First-principles data

Within r²SCAN+rVV10, hydroxylated bixbyite Y2O3(111), with 3.1 bridging OH per nm², after adsorbing 1.0 HCl per nm² (1.94 nm² cell) (remark: a rebuilt layer, which a real surface needn't reach) is found to have a mean Bader charge of added Cl bonded to 3 Y of -0.83 e and a d(Cl-Y), mean for added Cl bonded to 3 Y of 2.934 Å.
Within PBEsol on r²SCAN geometries, vacancy-mediated migration of gold in ZrSi2 (zirconium disilicide) (Cmcm, no. 63) (on Zr's site, paired with a vacancy of Zr, axes c < a < b) (remark: not checked against measurements; activation energies built on it missed their lab check) is found to have a migration energy along [100] of 3.73 eV and an energy of the highest solute–vacancy exchange transition state above the lowest-energy solute–vacancy pair of 3.73 eV.
Within PBE0-D3(BJ)//ωB97X-D3(BJ), the gas-phase dissociative ionization e⁻ + Sb(OH)(OiPr)2 → Sb(OH)(OiPr) + OiPr⁺ (rearranged) + 2 e⁻ (remark: not checked against measurements) is found to have a thermochemical threshold Eth(0 K) of 8.86 eV.
Within r²SCAN with semicore states, an O atom (bonded to 2 Ga and 2 Zn at 1.88 to 2.11 Å) in amorphous oxide with a metal composition of In:Ga:Zn = 1:3:6 (defect-free, quenched sample 8) (remark: such values missed their lab check; a learned potential made the glass) is found to have a C_Q(¹⁷O) of 1.47 MHz.
Atomic S_ads on the (0001) face of Ru (ruthenium metal) (P63/mmc, no. 194) (unreconstructed, with the B step (close-packed, with a triangular microfacet), on the vicinal (01-19) surface with terraces 10.5 Å wide on average, between A and B steps in turn, one S per 8.1 Å of step, with S at the step, in an fcc hollow, bonded to 1 Ru of the terrace and 2 Ru of the step's edge) was studied in RPBE on rescaled PBEsol geometries (remark: not checked against measurements), where its E − E(most stable terrace site) equals -0.12 eV.
Within DFT-r2SCAN, a Zn atom (bonded to 4 O; 3.88 Å from the defect) at an O vacancy holding one H (charge -1; as H on metal; the missing O was bonded to 1 Ga and 3 Zn; nearest metals Zn at 1.6 Å, Zn at 1.8 Å, Ga at 1.9 Å, Zn at 2.0 Å and In at 3.4 Å) in a-InGaZnO4 (remark: not checked against measurements; a learned potential made the glass; metals trap two of the electrons, and in HSE06 such forms are almost never as stable as charge +1; without the cell's charged background, about 0.2 eV higher per unit of positive charge; with the core hole its sign may differ) is found to have an initial-state Zn 1s core-level shift (CLS) from the mean Zn binding energy in the defect-free film of -0.44 eV and a defect-induced initial-state shift in the Zn 1s binding energy of the same atom of -0.13 eV.
Within r²SCAN on r²SCAN+rVV10 geometries, a free-standing (-111) film of 6 cation layers cut from monoclinic (P21/c) ZrO2 (bare, doped with 2 Sm for Zr and 1 O vacancy per 44 Å² cell, dopants in the second cation layer) (remark: not checked against measurements; includes a move of the O vacancy to the surface) is found to have a solution energy of samarium for host + bixbyite Sm2O3 → Sm-doped host + monoclinic ZrO2 of 0.258 eV per Sm and a doping-induced change in the vacuum level difference (dopant-side surface minus opposite surface) of -0.26 eV.
the reaction N2H4* + I* → NH2NH* + HI* on Mo(110) precovered with 5.3 I per nm² (1.12 nm² cell) was studied in harmonic transition-state theory on r²SCAN+rVV10//rev-vdW-DF2 (remark: the same calculation in rev-vdW-DF2 missed its lab check on clean surfaces' barriers; the barrier may be too high, as the path starts above the reactants' lowest state), where its log10(k_rev/s⁻¹) at 300 °C, per site at unit coverages equals 4.3.
Within HSE06 on r²SCAN+rVV10 geometries, a bilayer of GaSe-type GaInS2 (S-In-Ga-S from the bottom) on PtSe2 in AbC AccA stacking (sites lettered from the bottom, anions in capitals, strained to a common lattice) (remark: not checked against measurements) is found to have a computed bandgap of 1.94 eV.
An ordered monolayer of the sulfonic acid C10H5F17O3S (R-SO3H → RSO3* + H*, R = 1H,1H,2H,2H-perfluorodecyl, H* on a surface anion) on bare (010) facet of the β polymorph of Ga2O3 (2.91 molecules per nm², 2 per cell) was studied in rev-vdW-DF2, where its number of gauche torsions along the tails, Ng equals 0 per cell, its average number of bonds between adsorbate and surface, Nb equals 1.5 per molecule and its mean bond length between adsorbate O and surface Ga equals 1.93 Å.
the dissociation of adsorbed SiF2I2 into adsorbed SiFI2 and F on the Co/Si-terminated CoSi2(110) surface was studied in r²SCAN+rVV10//rev-vdW-DF2 (remark: not checked against measurements), where its reaction energy at infinite separation of the adsorbed species equals -0.90 eV.
[Ru(SO4)2(H2O)4]2- (solvent: water) (octahedral, singlet, ligand bound by 2 sulfuryl O; ligand, in any protonation state: sulfate) was studied in B3LYP-D4/C-PCM with 12 explicit outer waters, where its mean bond length from Ru to the ligand's sulfuryl O equals 2.128 Å, its ⟨r(Ru–OH2)⟩ equals 2.152 Å, its no. of H-bonds donated to outer H₂O equals 4 and its number of H-bonds accepted by the solute from the outer waters equals 11.
Within G0W0@r²SCAN + r²SCAN+rVV10 relaxation energies, a ruthenium-on-magnesium substitution (Ru(Mg)) in ordered Mg0.5Zn0.5Se (P-4m2, no. 115) (an ordered alloy) (remark: less sure for a partly filled d or f shell; the host's gap may be too narrow; not converged with the cell's size; not checked against measurements) is found to have an ε(2+/+) − Ev of 1.00 eV.
A Zn atom (bonded to 4 O; 3.30 Å from the defect) at an O vacancy (charge 0; the missing O was bonded to 2 Ga and 2 Zn; nearest metals Ga at 1.5 Å, Ga at 1.6 Å, Zn at 2.5 Å, Zn at 2.8 Å and Zn at 3.3 Å) in amorphous oxide with a metal composition of In:Ga:Zn = 1:1:4 was studied in LAK on r²SCAN geometries (remark: such values missed their lab check; a learned potential made the glass; includes a lasting rearrangement of the glass), where its ⁶⁷Zn quadrupole coupling C_Q (eQV_zz/h) equals -19.3 MHz.
Within r²SCAN+rVV10, a substrate-free (0001) slab of 4 cation planes cut from hexagonal La2O3 (space group P-3m1) (indexed on a 3.9 × 3.9 × 6.1 Å cell, 2×2 cell, with 3 × (O replaced by NH) on each face per 53 Å² cell) (remark: not checked against measurements) is found to have a distance between cation planes 1 and 2, counting inward from the surface (average of top and bottom faces) of 3.016 Å and a distance between cation planes 2 and 3, counting inward from the surface (average of top and bottom faces) of 3.101 Å.
the surface reaction SiH3N(CH3)2_ad → SiH2N(CH3)2_ad + H_ad on Si-terminated MoSi2(112) (tetragonal phase) in the presence of 6.5 coadsorbed Br per nm² (1.24 nm² cell) was studied in RPBE//rev-vdW-DF2 (remark: the layer has a lower arrangement that the search missed; the surface itself rearranges), where its ETS − E(gas-phase reactant) equals 1.96 eV and its difference in gas-referenced transition-state energy between the covered and clean surfaces (covered − clean) equals 1.74 eV.
O_i near the Al2O3/GaN(0001) interface (3.2 Å into the GaN from interface 1, the Ga face, (0001), of GaN against Al2O3, bonded to 4 Ga at charge +2, bonded to 2 Ga + 1 N at charge 0) was studied in HISS (remark: one site in one model; includes a wider rearrangement of the stack; the defect moves or rebonds away from this site; the same calculation in HSE06 missed its lab check), where its (+2/0) charge transition level above the VBM of GaN equals 1.56 eV.
fluorine interstitial near the heterointerface of an amorphous Al2O3 film on amorphous InGaZn4O7 (5.3 Å into the amorphous Al2O3 from interface 1, bonded to 2 Al at charge +1, bonded to 1 Al at charge -1) was studied in DFT-HSE06 (remark: one site in one model; a metastable level; the glass itself may hold the carrier; includes a wider rearrangement of the stack; its depth differs with its charge; this method missed its lab check), where its 0/-1 trap level above the valence band edge of amorphous InGaZn4O7 equals 0.94 eV, its EC − Et (0/-1, a-InGaZn4O7) equals 1.53 eV, its 0/-1 trap level above the valence band edge of amorphous Al2O3 equals 1.09 eV and its EC − Et (0/-1, a-Al2O3) equals 4.35 eV.
an As dangling bond (backed by two Ga and one In) near the interface of Al2O3 on In0.5Ga0.5As(110) (1.1 Å into the In0.5Ga0.5As from interface 2, the lower (110) face of In0.5Ga0.5As against Al2O3, total charge 0, reaction: As-H → bare As + H on a nearby anion) was studied in RPBE (remark: one path at one site in one model; an end point may not be fully relaxed; the climb out of an intermediate well exceeds this barrier; more than one step, with one saddle converged; not checked against measurements), where its energy of the transition state relative to the final state equals 0.63 eV.
Within LAK on r²SCAN geometries, a Ga atom (bonded to 4 O; 3.30 Å from the defect) at interstitial H (charge -1; as a hydroxyl; nearest metals Ga at 2.3 Å, In at 2.7 Å, In at 2.8 Å, In at 3.1 Å and Ga at 3.2 Å) in amorphous oxide with a metal composition of In:Ga:Zn = 2:3:1 (remark: such values missed their lab check; a learned potential made the glass; it may ionize in a larger cell; metals trap two of the electrons, and in HSE06 such forms are almost never as stable as charge +1) is found to have a C_Q (e²qQ/h) of ⁷¹Ga of 18.9 MHz.
the gas-phase dissociative electron attachment e⁻ + ScCl3(NMe3) → ScCl2(NMe3)⁻ + Cl was studied in r²SCAN-D4//ωB97X-D3(BJ) (remark: not checked against measurements; a ground state's spin is unsure), where its thermochemical threshold Eth(0 K) equals 5.19 eV.
Within DFT-HSE06, V_O–S complex near the a-SiO2/a-InGaZnO4 interface (3.3 Å into the amorphous InGaZnO4 from interface 1) (remark: one site in one model; includes a wider rearrangement of the stack; a lower structure may be missing; the passivant doesn't stay bonded at the defect; an unsure charge correction; not checked against measurements) is found to have a binding energy of S relative to a free S atom (positive if bound), Fermi level at the VBM of amorphous InGaZnO4 of 12.48 eV and a S binding energy with EF at midgap of a-InGaZnO4 (free-atom reference, positive = bound) of 7.24 eV.
Within PBE0-D3(BJ)/SMD//B3LYP-D4 with no outer waters and a literature proton hydration energy, the aqueous equilibrium [Sn(C2H4NO2)(OH)3(H2O)] ⇌ [Sn(C2H4NO2)(OH)4]⁻ + H⁺ (ligand, in any protonation state: glycinate) (remark: the same calculation in ωB97M-V/SMD missed its lab check; the method's mean absolute error on like measurements is 4.1 log units) is found to have a pK_a at 25 °C of 6.5.
Ni(iPr-amd)2 adsorbed on Al-terminated Ni2Al3(10-11) (iPr-amd: N,N'-diisopropylacetamidinate) was studied in rev-vdW-DF2 (remark: some starts fell apart, so it may be short-lived), where its change in zero-point energy upon adsorption equals 0.01 eV, its net Bader charge of the adsorbate equals -3.24 e, its Δφ on adsorption at 1.93 nm² per adsorbate equals -1.04 eV and its maximum harmonic vibrational wavenumber of the adsorbate equals 3071 1/cm.
The gallium-gallium pair (Ga(Mg)–Ga(Mg)) in rock-salt magnesia (charge +1, spin 1/2, about C2v symmetry, nucleus: Mg with 6 O at 2.05 to 2.13 Å, 4.32 Å from the atom with the most spin, mean of 2 alike) was studied in r²SCAN on HSE06 geometries (remark: this charge is never the stable one), where its ²⁵Mg NQCC equals -3.07 MHz and its site spin magnetisation (Voronoi-cell integration) equals 0.009 electrons.
Li solute in Ta2C (ditantalum carbide) (P-3m1, no. 164) (rich limits set by the pure elements or spontaneous vacancies, ignoring other compounds) was studied in optB86b-vdW on r²SCAN geometries (remark: not checked against measurements), where its activation energy for interstitial diffusion at equilibrium under Ta-rich conditions, referenced to the most stable site equals 3.07 eV and its activation energy for interstitial diffusion at equilibrium under C-rich conditions, referenced to the most stable site equals 4.07 eV.
C on Si's site next to Cl on C's site in 4H-SiC (P63mc) (in its lowest form at each charge) was studied in DFT-r2SCAN (remark: not checked against measurements), where its relaxation volume in charge state +1 with the Fermi level at the valence band maximum equals 1.9 Å^3, its relaxation volume at charge +1, Fermi level at the bottom of the conduction band equals 2.3 Å^3, its slope of defect formation energy vs. (001) biaxial tensile strain, charge state +1, Fermi level at VBM equals -144 meV/%, its strain sensitivity of the defect formation energy under [100] uniaxial tensile stress, signed minimum over orientations (q = +1, Fermi level at VBM) equals -102 meV/% and its formation energy change per unit tensile strain under [100] uniaxial stress, highest value over orientations, q = +1, EF at the valence band maximum equals 31 meV/%.
Within DFT-HSE06, a gold-on-yttrium substitution (Au(Y)) in YAG (yttrium aluminum garnet) (Ia-3d, no. 230) (with the pure elements as reservoirs) (remark: a hybrid suits this metal reservoir poorly; not checked against measurements) is found to have a formation energy ΔEf with the Fermi level at the center of the bandgap of 11.30 eV, a q minimizing the formation energy E_f(q) at EF = Eg/2 above the VBM of -1 e, a defect formation energy of the +2 charge state for EF at the valence band edge of 10.60 eV, a defect formation energy of the +1 charge state for EF at the valence band edge of 10.97 eV, a defect formation energy of the 0 charge state for EF at the valence band edge of 11.92 eV and a defect formation energy of the -1 charge state for EF at the valence band edge of 14.45 eV.
Within LAK on r²SCAN geometries, an O atom (bonded to 3 Ga at 1.86 to 1.88 Å) (the 2nd highest in coupling of 3 such) in indium gallium oxide (amorphous, 1 In per 5 Ga) (defect-free, quenched sample 4) (remark: such values missed their lab check; a learned potential made the glass) is found to have a C_Q(¹⁷O) of 5.82 MHz.
Helium interstitial at the I2 intrinsic stacking fault on the (0001) plane in CdSe (cadmium(II) selenide) (P63mc, no. 186) (charge 0) was studied in r²SCAN (VASP), where its net atomic charge of He from Bader analysis, lowest-energy site in the fault equals -0.1 e, its minimum He–Cd separation for the most stable site within the fault equals 2.722 Å, its QTAIM charge of He at a site remote from the fault equals 0.0 e, its shortest He–Cd bond length far from the fault equals 2.832 Å and its V_rel (far from the fault) equals 2.3 Å^3.
nickel at the Σ5 (210)[001] symmetric tilt grain boundary in fcc aluminum (substituting on the most compressed Al site, one solute atom per 0.89 nm²) was studied in DFT-r2SCAN (remark: this method missed its lab check; may depend on the cell's size), where its impurity segregation energy with respect to the substitutional position in bulk Al (negative = attractive) equals -0.01 eV.
Within r²SCAN with half a core hole, an O atom (neighbours Zn at 1.92 Å (which has 4 O), Zn at 2.01 Å (3 O), Zn at 2.07 Å (4 O), Zn at 2.13 Å (4 O); 2.49 Å from the defect) at an O vacancy (charge 0; the missing O was bonded to 1 In and 3 Zn; nearest metals In at 1.6 Å, Zn at 1.8 Å, Zn at 2.3 Å, Zn at 2.4 Å and Ga at 3.6 Å) in amorphous oxide with a metal composition of In:Ga:Zn = 1:1:2 (1 eV broadening, energy scale calibrated to ZnO's measured peak) (remark: such values missed their lab check; a learned potential made the glass) is found to have an O K-edge XANES onset energy at σ = 0.25 Mb of 531.77 eV, an E_centroid (O K-edge XAS, 528–548 eV) of 538.53 eV, an energy of the 1st of 4 peaks in the oxygen K-edge X-ray absorption spectrum of 534.0 eV, a photon energy of O K-edge absorption peak 2 of 4 of 536.9 eV, a hν at O K-edge XAS peak 3 of 4 of 540.3 eV and an O K-edge XAS peak position (4th of 4 peaks) of 546.2 eV.